First-principles data

Q: What does DFT (PBE) give for monoclinic Li₂MnO₃?
A: The shear modulus is 76 GPa and the Young modulus is 186 GPa.

Q: What does r²SCAN+rVV10 give for BrFPd [Pmmn, no. 59]?
A: The total magnetic moment per atom is 0.00 Bohr magnetons per atom.